First-principles data

Crystal  Space group  Method  Result
Al2Ir2NiFeTi2  P-4m2, #115  r²SCAN  Ti 3d contribution to N(EF) in states per eV per Ti atom 0.40; Fe 3d contribution to N(EF) in states per eV per Fe atom 0.58; Ni 3d contribution to N(EF) in states per eV per Ni atom 0.71; Ir 5d contribution to N(EF) in states per eV per Ir atom 0.28; Al 3p contribution to N(EF) in states per eV per Al atom 0.19
AlNi3Y2Ge4  P-4m2, #115  r²SCAN  Y 4d contribution to N(EF) in states per eV per Y atom 0.36; Ni 3d contribution to N(EF) in states per eV per Ni atom 0.40; Al 3p contribution to N(EF) in states per eV per Al atom 0.11; Ge 4s contribution to N(EF) in states per eV per Ge atom 0.046; Ge 4p contribution to N(EF) in states per eV per Ge atom 0.24
Pt11W3  Amm2, #38  r²SCAN  ħω_p 2.74 eV; Fermi-surface rms average of vF 2.63 ×10⁵ m/s; ρλ 19.2 ×10⁻¹⁶ Ω m²; smallest intraband plasma frequency 2.22 eV; maximum plasma frequency 3.22 eV; ρ0λ along the best axis 14.5 ×10⁻¹⁶ Ω m²
CuAgBaS2  Cmme, #67  r²SCAN  number of 3p electrons per sulfur atom in filled states 5.2; occupied S 3p band centre relative to the VBM -3.06 eV
WYSr2O6  P2_1/c, #14  r2SCAN+U  modulus of the W atomic spin moment with SO coupling 0.43 μ_B; total spin moment (SOC included) 0.97 μB per formula unit
Mg4NiAg2  R-3m  r²SCAN  main component Vzz of the EFG tensor at Ag -0.96 ×10²¹ V/m²; EFG asymmetry (Ag) 0.00
Cu2EuSrSe2F2  P4mm, #99  r²SCAN  conduction-band density-of-states effective mass 0.18 m_e; CB effective density of states at 300 K 1.9e+18 cm^-3; energy separation to the next conduction band of the same spin 0.60 eV; ΔE from CBM to opposite-spin CBM 0.18 eV; hole DOS effective mass 29 m_e; effective valence band density of states (300 K) 3.9e+21 cm^-3
Pd6SrSiAs3  P-6m2, #187  r²SCAN  average Bader charge of Sr 1.38 e; average Bader charge of Pd -0.23 e; average Bader charge of Si 0.67 e; average Bader charge of As -0.23 e
BeTlKCl4  P2_1/m, #11  r2SCAN+rVV10  mean Bader atomic volume of potassium 20.0 Å³; mean Bader atomic volume of thallium 31.3 Å³; mean Bader atomic volume of beryllium 1.8 Å³; mean Bader atomic volume of chlorine 31.1 Å³
In2Ba6O  Fm-3m, #225  r²SCAN  CIELAB lightness 72; color coordinate a* -4; CIELAB b* 16; CIELAB chroma C* 16
Np3AgLi4Se8  R-3m, #166  r²SCAN  E_f -1.47 eV per atom
C18H12F3NO3  P-1, #2  r2SCAN+rVV10 shifted to the HSE06 gap  static index of refraction (electronic only) 1.79; optical dielectric constant 3.20; refractive index n (λ = 589 nm) 1.87; long-wavelength birefringence 0.395; birefringence at 589 nm 0.517; Abbe number 11
ThBrF3  Pnma  r²SCAN  magnitude of e²qQ/h at the Br site 107 MHz; highest-frequency Br NQR line 53.8 MHz
Ga2InZr2  P4/mbm, #127  r²SCAN  main component Vzz of the EFG tensor at Zr 6.36 ×10²¹ V/m²; EFG asymmetry (Zr) 0.88; magnitude of e²qQ/h at the Zr site 27.1 MHz; highest-frequency Zr NQR line 7.30 MHz; main component Vzz of the EFG tensor at In -3.01 ×10²¹ V/m²; EFG asymmetry (In) 0.00
OsAgAc2O8  P-1, #2  r²SCAN  E_f -2.02 eV per atom
Fe2Co3Pt2  C2/m  r²SCAN  Fe local moment 3.13 μ_B; Pt local moment 0.34 μ_B